{"compound": "bixbyite In2O3", "space_group": "Ia-3", "system": "C on O's site next to Sn on In's site, charge 0, C1 symmetry", "method": "HSE06 at r2SCAN's lattice", "d(C–Sn) at the defect [Å]": 2.113}